Calculated properties

compound  symmetry  system  method  remark  result  experiment
monoclinic sodium hydroxide  #11  +2% biaxial strain parallel to (001)  PBE+D4  doubtful  hole effective mass (harmonic mean over directions) 1.367 m0  -
tetragonal BaPb2Sn3O9  #123  -  SCAN  doubtful  hole effective mass (harmonic mean over directions) 1.478 m0  -
Al2PAs  R3m  -  PBE+D3(BJ)  -  hole effective mass (harmonic mean over directions) 0.283 m0  -
cubic titanium orthosilicate  #216  -  PW91  doubtful  hole effective mass (harmonic mean over directions) 1.642 m0  -
tetragonal ordered W0.5Mo0.5O3  #85  [100] axis strained uniaxially by -2%  PBEsol  doubtful  hole effective mass (harmonic mean over directions) 1.202 m0  -
NiO2  R-3m  +1.2% biaxial strain in the (0001) plane  LDA  -  hole effective mass (harmonic mean over directions) 3.696 m0; strain energy per atom 3.821 meV per atom; average of the two in-plane principal stresses (tension taken as positive) 4.984 GPa  -
Zn4S2SeTe  P3m1  -  SCAN  -  hole effective mass (harmonic mean over directions) 0.298 m0  -
CuAu-ordered Ga0.5Al0.5N  #115  -  PW91  -  hole effective mass (harmonic mean over directions) 0.521 m0  -
orthorhombic MgSn2ZnO4  #44  pressurized to 3 GPa  r2SCAN+rVV10  doubtful  hole effective mass (harmonic mean over directions) 0.332 m0  -
monoclinic ordered GeSe0.25S0.75  #6  -  LDA (VWN)  -  hole effective mass (harmonic mean over directions) 0.462 m0  -
trigonal TiSiC2  #156  +1.2% biaxial strain parallel to (0001)  LDA  -  hole effective mass (harmonic mean over directions) 0.360 m0; strain energy per atom 3.000 meV per atom; average of the two in-plane principal stresses (tension taken as positive) 3.554 GPa  -
rhombohedral ordered Sn0.2Si0.8C  #160  (10-10) biaxial strain, ε∥ = +2%, ε⊥ = 0  LDA  doubtful: the gap is so narrow that the bands may be inverted  hole effective mass (harmonic mean over directions) 0.578 m0  -
Li2CdSnS4  I-42m  -  PBEsol  -  hole effective mass (harmonic mean over directions) 0.557 m0  -
tetragonal BaLiTeF  #129  -  LDA  -  hole effective mass (harmonic mean over directions) 0.604 m0; Voigt–Reuss–Hill shear modulus 24.32 GPa; Hill Young's modulus EH 61.39 GPa; single-crystal elastic constant C11 86.37 GPa; single-crystal elastic constant C12 21.32 GPa  -
monoclinic ordered SnS0.75Se1.25  #8  -  r2SCAN+D3(BJ)-ATM  doubtful  hole effective mass (harmonic mean over directions) 0.864 m0  -
triclinic SiGeSeS3  #1  -  optB86b-vdW  doubtful  hole effective mass (harmonic mean over directions) 1.202 m0  -
3R-InAgO2  -  -  PBE  doubtful  hole effective mass (harmonic mean over directions) 0.950 m0  -
B1 rubidium fluoride  -  -3% biaxial strain parallel to (110)  PBE+D4  doubtful  hole effective mass (harmonic mean over directions) 2.722 m0  -
h-boron nitride  #194  +2% biaxial strain parallel to (0001)  PBE  doubtful  hole effective mass (harmonic mean over directions) 0.930 m0  -
33R-SiC  R3m  -0.8% uniaxial strain along [0001]  PBEsol  -  hole effective mass (harmonic mean over directions) 0.634 m0; strain energy per atom 1.111 meV per atom; uniaxial stress (tension positive) -4.326 GPa  unstrained SiC (4H, P63mc): hole mass = 1 m_e (density-of-states)
Al3B5N8  Pmm2  at 2 GPa  rev-vdW-DF2  doubtful  hole effective mass (harmonic mean over directions) 1.227 m0  -
Sb2SSeI2  -  two-dimensional crystal, in-plane εxx = εyy = +3%  PBE+D3(BJ)  doubtful  hole effective mass (harmonic mean over directions) 5.614 m0  -
tetragonal RbInS2  #140  -  r2SCAN  -  hole effective mass (harmonic mean over directions) 0.830 m0  -
rhombohedral NaBiO2  #166  -  PBE  -  hole effective mass (harmonic mean over directions) 2.570 m0  -
orthorhombic ordered Hf0.25Zr0.75O2  #21  -  r2SCAN  doubtful  hole effective mass (harmonic mean over directions) 1.153 m0  -
trigonal BaSc2Si2O8  #165  -  PBE  doubtful  hole effective mass (harmonic mean over directions) 6.748 m0  -
rhombohedral LaYAl2O6  #155  -  PW91  -  hole effective mass (harmonic mean over directions) 0.999 m0  -
rhombohedral LaBiFe2O6  #146  -  PBE  doubtful  hole effective mass (harmonic mean over directions) 2.964 m0  -
trigonal Mg3Cd3S5Se  #156  -  revPBE  -  hole effective mass (harmonic mean over directions) 0.486 m0  -
cubic CsRbTeI6  #216  [001] axis strained uniaxially by +3%  LDA  doubtful  hole effective mass (harmonic mean over directions) 0.663 m0  -
orthorhombic bismuth tungstate  #64  [001] axis strained uniaxially by +2%  PBEsol  doubtful  hole effective mass (harmonic mean over directions) 1.859 m0  -
rhombohedral MgZnSn2O6  #146  -  PBE+D3  -  hole effective mass (harmonic mean over directions) 2.185 m0  -